{"compound": "Sr2CaPd", "space_group": "Pnma", "method": "r2SCAN meta-GGA", "free-carrier plasma frequency [eV]": 2.28, "Fermi-surface rms average of vF [×10⁵ m/s]": 3.47, "bulk resistivity × electron mean free path [×10⁻¹⁶ Ω m²]": 34.9, "minimum plasma frequency [eV]": 1.81, "ωp,max [eV]": 2.57, "ρλ product along the best axis [×10⁻¹⁶ Ω m²]": 28.8}
{"compound": "La2CoAgGa", "space_group": "P21/m", "method": "r2SCAN meta-GGA", "μ0M [T]": 0.076, "spin polarization at EF [%]": 2}
{"compound": "Ba2LaGaSe5", "space_group": "Cmc21", "method": "r²SCAN+rVV10", "Ba 5p orbital occupancy per atom": 6.0, "centre of gravity of the occupied Ba 5p states with respect to the top of the valence band [eV]": -12.09, "La 5d orbital occupancy per atom": 1.8, "La 4f orbital occupancy per atom": 0.2, "centre of gravity of the occupied La 4f states with respect to the top of the valence band [eV]": -0.86, "Ga 4s orbital occupancy per atom": 1.1}
{"compound": "Mg7Au2Sn", "space_group": "I4/mmm", "method": "r2SCAN meta-GGA", "calculated energy gap [eV]": 0.00}
{"compound": "Co3Ni4Ir", "space_group": "C2/m", "method": "r2SCAN meta-GGA", "D(EF) [per eV per atom]": 0.98}
{"compound": "spinel CoFe2O4", "space_group": "Fd-3m", "method": "r²SCAN+U shifted to the HSE06 gap", "α_dir(589 nm) [per μm]": 0.00, "limiting efficiency of a 0.5-micrometre-thick solar cell based on the direct absorption spectrum [%]": 5.5}
{"compound": "Ba2LaAlTe5", "space_group": "Cmc21", "method": "r²SCAN+rVV10", "effective hole mass parallel to b [m0]": 0.28, "effective mass of holes in the a direction [m0]": 1.8, "hole effective mass along the c axis [m0]": 2.3}
{"compound": "BaAlRuO6", "space_group": "P312", "method": "r2SCAN meta-GGA", "⟨V_Bader⟩(Ba) [Å³]": 25.1, "⟨V_Bader⟩(Al) [Å³]": 3.2, "⟨V_Bader⟩(Ru) [Å³]": 9.1, "⟨V_Bader⟩(O) [Å³]": 14.7}